formula & space group & system & functional & mean atomic volume [Å³ per atom] \\
\hline
tetragonal VIr$_2$Rh & No. 123 & - & PET-OMAD-S (machine-learned potential) & 14 \\
trigonal SrNiSO$_6$ & No. 149 & - & r2SCAN meta-GGA & 11 \\
KSeO2F & P21/m & - & HSE06 hybrid DFT & 19 \\
Co2Al2Si & P-3m1 & -1% uniaxial strain along [0001] & vdW-DF3-opt2 & 13 \\
orthorhombic Ca$_2$PdAuP$_2$ & No. 38 & - & r2SCAN meta-GGA & 20 \\
orthorhombic HfYB$_4$ & No. 47 & - & DFT (PBEsol) & 11 \\
NaSr2AcTe2Se2 & P2/m & - & DFT (PBEsol) & 33 \\
monoclinic ordered In$_{0.5}$Al$_{0.5}$Se & No. 8 & - & r2SCAN meta-GGA & 28 \\